Calculated properties

gas-phase reaction Al(C2H5)2(EtCp) → AlH(C2H5)(EtCp) + C2H4 | CCSD(T)//PBE0-D3(BJ) (remark: the same calculation in ωB97M-V missed its lab check on main-group barriers) | Eyring activation enthalpy at 298 K (single step) 164.6 kJ/mol